Simulation summary

anisotropic Eliashberg theory in r²SCAN predicts that In11 S16 (space group P-4m2) has an anisotropic Eliashberg Tc (r2SCAN) of 1.5 K.